First-principles data

crystal, case, method, remark, result
clean Cu(111) surface, "reaction MoCl5 → MoCl5* (between the inhibitors) at a full inhibitor layer of acetic acid (bound by AcOH → C2H3O2* + ½ H2; 6.7 per nm²), less one molecule per cell,, 1.48 nm² surface unit cell, gas-phase pressure of 10 Pa", transition-state theory on optB88-vdW//r²SCAN+rVV10, "not checked against measurements; from a constrained structure, not a true saddle; the adsorbed precursor is ionized, so this holds only at about one per cell; the inhibitors move aside, over an unknown barrier; the top may be a constrained point on the way into the layer; with estimated vibrations", log10 of the rate constant of the reaction from the adsorbed state in s⁻¹ (400 °C) 7.3
a-SiO2 with a surface OH coverage of 4.1 per nm², "reaction EtSH → SEt* + H* (by S-H scission, opening one of the surface's Si-O bonds; EtSH = ethanethiol), 1.45 nm² surface unit cell, gas-phase pressure of 10 Pa", transition-state theory on optB88-vdW//r²SCAN+rVV10, r2SCAN+rVV10 missed its lab check on sticking probabilities; a lower path may exist; one patch of a glass that a learned potential made; the slab has a lower form; with estimated vibrations, log10 of the rate constant of the reaction from the adsorbed state in s⁻¹ (250 °C) -6.4
amorphous Al2O3 with 7.2 OH per nm², "reaction BuPO3H2 → O2P(OH)Bu* + H* (by O-H scission; BuPO3H2 = butylphosphonic acid), 1.11 nm² cell, gas at 10 Pa", transition-state theory on HSE06-D3(BJ)//r²SCAN+rVV10, r2SCAN+rVV10 missed its lab check on sticking probabilities; one patch of a glass that a learned potential made; other bonds change too; the slab has a lower form; with estimated vibrations, log10 of the rate constant of the reaction from the adsorbed state in s⁻¹ (250 °C) 7.6
clean W(110) surface, "reaction Hf(NMe2)4 → Hf(NMe2)3* + NMe2* (Hf(NMe2)4 = tetrakis(dimethylamido)hafnium) at a full inhibitor layer of chlorotrimethylsilane (bound by SiMe3Cl → SiC3H9* + Cl*; 2.0 per nm²), 1.48 nm² surface unit cell, gas-phase pressure of 10 Pa", transition-state theory on rev-vdW-DF2//r²SCAN+rVV10, "not checked against measurements; from a constrained structure, not a true saddle; the inhibitors move aside, over an unknown barrier; with estimated vibrations", log10 of the rate constant of the reaction from the adsorbed state in s⁻¹ (250 °C) -0.2
bare (100) face of TiN, "reaction Mo(NtBu)2(NMe2)2 → C12H29MoN4* + H* (by C-H scission, with the H going to the surface's N; Mo(NtBu)2(NMe2)2 = bis(tert-butylimido)bis(dimethylamido)molybdenum), 1.78 nm² surface unit cell, gas-phase pressure of 10 Pa", transition-state theory on rev-vdW-DF2//r²SCAN+rVV10, this method missed its lab check on sticking probabilities; other bonds change too; with estimated vibrations, log10 of the rate constant of the reaction from the adsorbed state in s⁻¹ (250 °C) -3.7
amorphous HfO2 with 6.7 OH per nm², "reaction APTES → Si(OEt)2(C3H8N)* + OEt* (with further changes of bonds; APTES = (3-aminopropyl)triethoxysilane), 1.19 nm² cell, gas at 10 Pa", transition-state theory on optB88-vdW//r²SCAN+rVV10, r2SCAN+rVV10 missed its lab check on sticking probabilities; a lower path may exist; one patch of a glass that a learned potential made, log10 of the rate constant of the reaction from the adsorbed state in s⁻¹ (250 °C) 2.5
amorphous TiO2 with 4.1 OH per nm², "reaction O-[C5H13O2Si]* + HfCl4 → O-HfCl3* + [C5H13O2Si]Cl* at a full inhibitor layer of trimethoxy(propyl)silane (bound by Si(nPr)(OMe)3 + H* → SiC5H13O2* + CH4O; 2.0 per nm²), less one molecule per cell,, 1.46 nm² cell, gas at 10 Pa", transition-state theory on HSE06-D3(BJ)//r²SCAN+rVV10, not checked against measurements; one patch of a glass that a learned potential made; with estimated vibrations, log10 of the rate constant of the reaction from the adsorbed state in s⁻¹ (250 °C) -1.5
a-Si3N4 with 4.3 NH2/nm² and 4.3 NH/nm², "reaction N-H* + Mo(MeCp)(CO)2(NO) → N-Mo(CO)2(NO)* + MeCpH (Mo(MeCp)(CO)2(NO) = dicarbonyl(methylcyclopentadienyl)(nitrosyl)molybdenum), 1.16 nm² surface unit cell, gas-phase pressure of 10 Pa", transition-state theory on ωB97M-V//r²SCAN+rVV10, r2SCAN+rVV10 missed its lab check on sticking probabilities; its edge-sharing tetrahedra may be unusually reactive; one patch of a glass that a learned potential made; the slab has a lower form; with estimated vibrations, log10 of the rate constant of the reaction from the adsorbed state in s⁻¹ (250 °C) -4.5